## layered hexagonal Al0.75Sc0.25N, held flat, with Hf substituted on 6.25% of cation sites and 2.08% of cation sites left vacant for charge compensation, epitaxial constraint: wurtzite-phase (0001), biaxial strain -3%, single quasirandom configuration, Al32Sc12Hf3N48
HSE06 on r2SCAN+rVV10 geometries results
remark: not checked against measurements
highest filled level relative to the wurtzite film's (aligned at the anions): 0.42 eV
lowest empty level relative to the wurtzite film's (aligned at the anions): -0.16 eV

## Cl loss from SiH3Cl* to give SiH3* and Cl* on the Si-terminated (10-12) facet of TaSi2 already carrying 6.5 I adatoms per nm², simulation cell of 1.53 nm² in the surface plane
harmonic transition-state theory on RPBE//rev-vdW-DF2 results
remark: the barrier may be far too high, as the path may not begin at the reactant's lowest pose; the surface itself rearranges; the search may have missed a lower arrangement of the layer
log10 of the reaction probability per collision from the gas (300 °C, if the layer doesn't block it): -29.9

## yttrium- and phosphorus-doped TiO2 anatase (1 Y and 1 P in place of titanium in 16 formula units), lowest-energy configuration found, zero stress
HSE06 on r2SCAN+rVV10 geometries results
remark: the same calculation in r2SCAN+rVV10 missed its lab check; the rutile cell can't hold a distortion that may lower it; these methods wrongly put other TiO2 phases below rutile
energy relative to the rutile phase: -89.1 meV per formula unit

## the gas-phase ligand exchange Ta((CH3)3CN)(N(CH3)2)3 + SiH2Cl2 → Ta((CH3)3CN)(N(CH3)2)2Cl + SiH2ClN(CH3)2
PBE0-D3(BJ)//ωB97X-D3(BJ) results
remark: not checked against measurements
reaction enthalpy at 298 K: -72.7 kJ/mol

## cubic Rh [Fm-3m], constant hydrostatic P = 4 GPa, tension ∥ [111], other σ_ij relaxed, σ and ε referenced to the state under P alone
r2SCAN meta-GGA results
remark: run without spin, though a magnetic state lies lower at the highest stress
transverse strain (along [1-10], at 1% tensile strain): -0.2 %
transverse strain (along [1-10], at 2.5% tensile strain): -0.5 %
transverse strain (along [1-10], at 5% tensile strain): -0.9 %
transverse strain (along [1-10], at 7.5% tensile strain): -1.3 %

## encounter complex in the gas-phase protolytic reaction of BBr3 with CH3CH(CH3)OH yielding BBr2OCH(CH3)2 and HBr, spin singlet
PBE0-D3(BJ)//ωB97X-D3(BJ) results
remark: not checked against measurements
enthalpy at 298 K relative to the separated reactants: -66.7 kJ/mol

## amorphous phase of In-Ga-Zn-O with 2:1:1 cation stoichiometry, O atom (bonded to 2 In and 2 Zn; 3.98 Å from the defect) at interstitial H (charge -1; as a hydroxyl; nearest metals Ga at 2.4 Å, In at 2.5 Å, Ga at 2.7 Å, Zn at 2.7 Å and In at 2.7 Å)
r2SCAN meta-GGA results
remark: such values missed their lab check; a learned potential made the glass; metals trap two of the electrons, and in HSE06 such forms are almost never as stable as charge +1; includes a lasting rearrangement of the glass
quadrupole coupling C_Q of ¹⁷O: -1.90 MHz
field-gradient asymmetry η: 0.71

## the reaction CH3CH(CH3)OH* → CH3CH(CH3)O* + H* on Mo(110) precovered with 1.8 CH2CHCHCH2 per nm², 1.12 nm² cell
rev-vdW-DF2 results
remark: the layer has a lower arrangement that the search missed
O-H distance in the transition state (breaking bond): 1.16 Å
magnitude of the transition state's imaginary frequency (rigid slab): 902 cm-1
net Bader charge on the adsorbate in the transition state: -0.38 e
zero-point correction to the forward barrier: -0.17 eV

## interstitial H near the HfO2–GaAs(001) interface (Ga-terminated GaAs), 2.5 Å into the GaAs from interface 2, the lower cation-terminated (001) face of GaAs against HfO2, bonded to 1 As at charge +1, bonded to 1 Ga at charge -1
r2SCAN meta-GGA results
remark: one site in one model; the same calculation in HSE06 missed its lab check
effective correlation energy U (charge 0): -0.77 eV

## bare GaAs (110) substrate, surface Ga atom (bonded to 3 As, and to F of the adsorbate; 2.4 Å below the adsorbate-free surface's top heavy atom) beside reacted ClF3 (split into Cl (on As), F (on As) and 2 × F (on Ga)), surface concentration Γ = 0.74 nm⁻²
PBEsol ΔSCF on r2SCAN+rVV10 geometries results
remark: its lab check passed, but had no case like this; other products may be lower
core-level Ga 2p3/2 binding-energy shift (relative to the substrate's own line): 0.43 eV

## gallium zinc oxide (amorphous, 1 Ga per 1 Zn), O atom (bonded to 2 Ga and 1 Zn; 3.13 Å from the defect) at interstitial H (charge -1; as H on metal; nearest metals Zn at 1.6 Å, Zn at 1.7 Å, Ga at 2.8 Å, Ga at 3.3 Å and Zn at 3.4 Å)
HSE06 on r2SCAN geometries results
remark: such values missed their lab check; a learned potential made the glass; usually not the lowest form at this charge; includes a lasting rearrangement of the glass
quadrupole coupling C_Q of ¹⁷O: 5.30 MHz

## the reaction Al(dmap)I2* → Al(dmap)I* + I* on Al-terminated NiAl(100), dmap: 1-dimethylamino-2-propoxide
harmonic transition-state theory on optB88-vdW//rev-vdW-DF2 results
remark: the same calculation in rev-vdW-DF2 missed its lab check on barriers; no saddle, as the path falls straight to the products
log10 of the forward rate constant in s⁻¹ (200 °C): 11.2
log10 of the forward rate constant in s⁻¹ (300 °C): 11.5
log10 of the forward rate constant in s⁻¹ (400 °C): 11.7
log10 of the backward rate constant in s⁻¹ (300 °C, per site at unit coverages): 8.7
log10 of the reaction probability per collision from the gas (300 °C): 0.0